Calculations on the rhodium copper oxide RhCuO3 [C2/m, no. 12] with GGA-PBEsol (remark: doubtful: the average over energy may be far from the value at the Fermi level itself, and can even change the other way) yield a mean density of states in a window of roughly ±0.2 eV centred on EF of 0.760 states/eV per atom.
With BEEF-vdW, we obtain for intermetallic HgCu5 [P4/mmm, no. 123] a mean density of states in a window of roughly ±0.2 eV centred on EF of 0.311 states/eV per atom and a relative total energy (P-62m phase taken as zero) of -7.70 meV/atom.
With r²SCAN, we obtain for Mn2Ru4SiGe [P4/mmm, no. 123] (in the Mn2Co4SiGe lattice) a mean density of states in a window of roughly ±0.2 eV centred on EF of 0.460 states/eV per atom, a degree of spin polarisation around EF of 93.92 %, a Hill-averaged shear modulus GH of 213.5 GPa, an isotropic Young's modulus in the Voigt–Reuss–Hill (VRH) scheme of 559.0 GPa, a second-order elastic constant C11 of 800.8 GPa and a second-order elastic constant C12 of 278.0 GPa.
Calculations on intermetallic TiAu3 [Pm-3m, no. 221] with GGA-PBEsol yield a mean density of states in a window of roughly ±0.2 eV centred on EF of 1.490 states/eV per atom, a Fermi-surface average of vF of 2.179 10⁵ m/s, a degree of spin polarisation around EF of 53.02 % and a maximum local spin moment of 1.181 μ_B.
Calculations on intermetallic La2TbAg [I4/mmm, no. 139] with GGA-PBEsol yield a mean density of states in a window of roughly ±0.2 eV centred on EF of 3.015 states/eV per atom, a degree of spin polarisation around EF of -56.02 % and a maximum local spin moment of 5.885 μ_B.
With WC, we obtain for FeCo3Al2 [P4/mmm] a mean density of states in a window of roughly ±0.2 eV centred on EF of 0.380 states/eV per atom, a maximum local spin moment of 2.775 μ_B, a magneto-crystalline anisotropy energy per atom (positive values indicate an easy axis) of 0.032 meV/atom, a magnetocrystalline anisotropy energy per unit volume (positive values favor an easy axis) of 0.449 MJ/m³ and an orbital contribution to the magnetic moment of the most magnetic element of 0.065 μ_B.
Calculations on Al5N3P2 [I4/mmm, no. 139] (in the Al5N3As2 lattice) with GGA-PBEsol yield a mean density of states in a window of roughly ±0.2 eV centred on EF of 0.204 states/eV per atom.
Calculations on intermetallic InMn2Rh3 [P4/mmm, no. 123] (-1.6% [001] uniaxial strain) with LDA (VWN) yield a mean density of states in a window of roughly ±0.2 eV centred on EF of 0.634 states/eV per atom, a degree of spin polarisation around EF of 74.28 % and a maximum local spin moment of 3.353 μ_B.